DFT results

When UReO6 (P21, monoclinic) is calculated with r2SCAN+rVV10, the net spin moment is 0.00 μ_B/atom.
When MnFeO(PO4) (C2/c, monoclinic) is calculated with r2SCAN+U, the bulk modulus B_0 is 149 GPa.
We ran r2SCAN+rVV10 on Al2HfTe5 (C2/m, monoclinic) and found that its volume is 32.1 Å³/atom.
We ran r2SCAN meta-GGA on BaSc2O4 (C2/c) and found that its calculated lowest direct bandgap is 4.47 eV.
We ran r2SCAN meta-GGA on calcium monoaluminate(110) surface (P21/c, monoclinic) and found that its E_surf is 1.50 J m-2.
When FeCuAl2 (P4/mmm, tetragonal) is calculated with r2SCAN meta-GGA, the theoretical density is 5.81 g/cm3, the energy relative to competing phases is -4 meV/atom, the cohesive energy (E_coh) is 4.19 eV atom⁻¹ and the DOS at E_F is 0.27 per eV per atom.
We ran r2SCAN+U+rVV10 on Mn2PtO6 (P-31m, trigonal) and found that its net spin moment is 0.00 μ_B/atom.
When BaNdCuO2(BO3) (P4bm, tetragonal) is calculated with HSE06 hybrid DFT (remark: 4f levels left out), the calculated band gap is 2.83 eV.
When ReFeNi2 (Pmmm, orthorhombic) is calculated with r2SCAN meta-GGA, the E_form is 0.04 eV atom⁻¹.
We ran r2SCAN meta-GGA on SrCaSn4 (P-3m1) and found that its shear modulus is 21 GPa and its Young's modulus E is 54 GPa.
When ScGa5As (P-1, triclinic) is calculated with r2SCAN meta-GGA, the theoretical density is 5.52 g/cm3, the energy relative to competing phases is 95 meV/atom, the cohesive energy (E_coh) is 3.37 eV atom⁻¹ and the DOS at E_F is 0.23 per eV per atom.
When AgCuZnGeTe4 (I-4) is calculated with r2SCAN+rVV10, the theoretical density is 5.99 g/cm3, the energy relative to competing phases is 24 meV/atom and the cohesive energy (E_coh) is 3.04 eV atom⁻¹.
When Ti2CoB6 (Pmma, orthorhombic) is calculated with r2SCAN meta-GGA, the shear modulus is 192 GPa and the Young's modulus E is 463 GPa.
When CuGa3O6 (P-1, triclinic) is calculated with r2SCAN meta-GGA, the maximum magnetic moment on an individual atom is 1.03 μB, the magnetization is 0.00 T and the energy of the lowest non-ferromagnetic order relative to the ferromagnetic state is -22 meV per magnetic atom.
We ran r2SCAN+rVV10 on Mn2Zn3Sb4 (Pm, monoclinic) (remark: the magnetic order is undecided) and found that its net spin moment is 0.85 μ_B/atom.
We ran r2SCAN+rVV10 on CuCoCr2Te6 (P3m1, trigonal) and found that its theoretical density is 6.73 g/cm3, its energy relative to competing phases is 33 meV/atom, its cohesive energy (E_coh) is 3.46 eV atom⁻¹ and its DOS at E_F is 0.36 per eV per atom.
When LiTi2Co2Rh4Sn3 (P-3m1, trigonal) is calculated with r2SCAN meta-GGA, the E_form is -0.58 eV atom⁻¹.
When Ba3Sr6La6Al6Re4O35 (Immm) is calculated with HSE06 hybrid DFT, the volume is 12.7 Å³/atom.
When Ni3Ga2As(011) surface (Pnma, orthorhombic) (spin-unpolarized) is calculated with r2SCAN meta-GGA, the vacuum work function is 4.82 eV.
We ran r2SCAN meta-GGA on Ta2Co3Si (Cmcm, orthorhombic) (remark: the magnetic order is undecided) and found that its maximum magnetic moment on an individual atom is 0.69 μB, its magnetization is 0.00 T, its absolute DOS spin polarization at E_F is 0.00 % and its energy of the lowest non-ferromagnetic order relative to the ferromagnetic state is -2 meV per magnetic atom.
We ran r2SCAN meta-GGA on Nd2Tb4O8(O2) (C2/m, monoclinic) and found that its volume is 14.0 Å³/atom.
We ran r2SCAN+rVV10 on MgSnO (I4/mmm, tetragonal) and found that its net spin moment is 0.00 μ_B/atom.
We ran r2SCAN meta-GGA on Cr5B3(103) surface (I4/mcm, tetragonal) (spin-unpolarized) and found that its E_surf is 3.77 J m-2.
We ran r2SCAN meta-GGA on Ru2CuSn (P3, trigonal) and found that its calculated band gap is 0.00 eV.